compound, symmetry, system, functional, remark, result
CuGeSiP3, Cm, -, PBEsol, -, formation energy -0.12 eV/atom
CdSiN2, I-42d, (001) in-plane biaxial strain of +2.4%, PET-MAD-S 1.6 (machine-learned potential), -, volume 11.9 Å³/atom
CuCd2ScTe4, I-42m, -, LDA, -, volume 30.8 Å³/atom
Fe3Pd2Ni, Imma, +0.8% biaxial strain in the (001) plane, PBEsol, -, magnetic moment 1.62 μB/atom
C4H20Al4Cl2P2O6, P-1, -, rVV10, doubtful: the cell isn't fully relaxed, formation energy -0.84 eV/atom
Mg4CuO5, Immm, -, MGGAC, -, magnetic moment 0.10 μB/atom
Ca2W2N5, C2/m, -, PBEsol, -, density of states within about 0.2 eV of the Fermi level 0.191 states/eV per atom
Ni4BSi, P4/mmm, -, optB88-vdW, -, volume 11.1 Å³/atom
ordered Hg0.6Zn0.4S, I-4m2, under uniaxial strain of +0.5% in the [001] direction, Stillinger-Weber (force field), -, "energy relative to the unstrained cell 0.096 meV/atom; uniaxial stress, positive in tension 0.272 GPa"
NiGe4, P3121, -, WC, -, computed band gap 0.00 eV
TlNO2, P3121, "+2.4% (0001) biaxial strain, out-of-plane dimension fixed", RS-DDH, -, computed band gap 4.07 eV
CaAg2S4, I41/a, -, r²SCAN, -, volume 21.3 Å³/atom
ordered Sn2PbS0.5Te2.5, P3m1, under uniaxial strain of +1.5% in the [11-20] direction, HSE06, -, lattice constant a 4.534 Å; lattice constant c 21.69 Å; density 6.712 g/cm³; mean distance to the nearest neighbour 2.988 Å; shortest distance from S to its first shell of neighbours 2.654 Å; longest distance from S to its first shell of neighbours 3.271 Å
Pb3CdSe4, Amm2, under 3 GPa pressure, r²SCAN+rVV10, -, longest distance from Se to its first shell of neighbours 3.106 Å; change in volume -6.506 %
Co3Ag3Sn2, P-4m2, -, PBEsol, -, computed band gap 0.00 eV
CsSr2BiO5, Immm, -, SevenNet-l3i5 (machine-learned potential), without LO-TO splitting, highest zone-center phonon 548 cm-1